Calculated properties

Crystal; Case; Theory; Remark; Zn 2p chemical shift in binding energy, referenced to the average of all Zn sites in the defect-free film [eV]
amorphous InGaZnO4; "Zn atom (neighbours O at 1.91, 1.91, 1.97 and 2.39 Å; nearest metal Ga at 2.84 Å; 2.69 Å from the defect) at an O vacancy (charge +2; the missing O was bonded to 1 In, 1 Ga and 1 Zn; nearest metals In at 2.2 Å, Ga at 2.4 Å, Zn at 2.7 Å, Zn at 2.8 Å and In at 3.2 Å)"; HSE06 ΔSCF on r2SCAN geometries; "not checked against measurements; a learned potential made the glass; without the cell's charged background, about 0.2 eV higher per unit of positive charge"; 0.79